{"compound": "Sr2As5P", "space_group": "Cm, monoclinic", "method": "DFT-PBEsol", "volume [Å³ per atom]": 24}